Simulation summary

1. Ba3Pd6P3SbAs2 [Cm, no. 8]: PBE (remark: doubtful: it includes the strain energy of another functional's geometry) mixing energy relative to BaPd2PAs and BaPd2PSb in the P4mm structure 4.984 meV/atom